Crystal & Space group & Functional & Shear modulus [GPa] & Young's modulus [GPa] \\
\hline
rhombohedral RaTiO$_3$ & #160 & r2SCAN+rVV10 & 40 & 107 \\
monoclinic Ca$_8$In$_2$O$_{11}$ & #12 & r2SCAN meta-GGA & 68 & 172 \\
orthorhombic TlHo$_2$(AsO$_4$)$_3$ & #70 & r2SCAN+rVV10 & 56 & 148 \\
Li2ThI6 & P-31m & r2SCAN+rVV10 & 11 & 28 \\